Simulation summary

According to HSE06-D3(BJ)//r2SCAN+rVV10 with a ωB97M-V cluster correction, the etch step (*O)2SiF2 + HF(g) + HF(g) → (*O)SiF3 + *OH + HF(g) (HF breaking the Si-O back bond, with a second HF as the proton's relay; once the site has reacted with 1 HF) on α-quartz SiO2(10-10) with 7.6 vicinal silanols per nm² (1.31 nm² slab model) (remark: not checked against measurements; a better way to the gas may need less) has an E_des of the gaseous product of 0.24 eV.
At the HSE06-D3(BJ)//r2SCAN+rVV10 level, the etch step (*N)2(*NH)Si(NH2) + HF(g) + H2O(g) → (*N)(*NH)SiF(NH2) + *NH + H2O(g) (HF breaking the Si-N back bond (to *N), with H2O as the proton's relay) on Si3N4 (amorphous, surface NH2: 4.3 nm⁻², surface NH: 4.3 nm⁻²) (four-coordinate Si site, Si-N = 1.71/1.71/1.81/1.85 Å in the initial state, 1.81 Å bond dissociates, 1.16 nm² periodic cell) (remark: not checked against measurements; a better way to the gas may need less; its edge-sharing tetrahedra may be unusually reactive; one patch of a glass that a learned potential made; one site of one small amorphous model; the surface is metastable, as it has a lower form) shows an E_des of the gaseous product of 0.52 eV.